With PBEsol ΔSCF on r²SCAN+rVV10 geometries, we obtain for a surface Cu atom (bonded to 9 Cu, and to I of the adsorbate; level with the adsorbate-free surface's top heavy atom; one of 6 alike) beside reacted I2 (split into 2 × I (on Cu)) on Cu(111) (clean surface) (coverage 1.14 per nm²) (remark: its lab check passed, but had no case like this; other products may be lower) a core-level Cu 2p3/2 binding energy (from the Fermi level, calibrated to one measured line) of 932.70 eV and a core-level Cu 2p3/2 binding-energy shift (relative to the substrate's own line) of -0.11 eV.